First-principles data

Pd3PtS4 (P42/m) / r2SCAN / DOS effective mass md* of the conduction band: 0.63 m0 / effective DOS Nc (T = 300 K): 1.3e+19 per cm³ / gap to the next-higher conduction band: 1.88 eV / effective hole mass: 0.93 m0 / DOS effective mass m*_DOS (holes): 2.4 m0 / effective DOS Nv (T = 300 K): 9.3e+19 per cm³
CsPu2Cl7 (Cmmm) / r2SCAN+rVV10 / DOS effective mass md* of the conduction band: 7.6 m0 / effective DOS Nc (T = 300 K): 5.3e+20 per cm³ / gap to the next-higher conduction band in the same spin channel: 0.03 eV / DOS effective mass m*_DOS (holes): 23 m0 / effective DOS Nv (T = 300 K): 2.9e+21 per cm³ / energy offset ΔE to the next same-spin valence band: 0.00 eV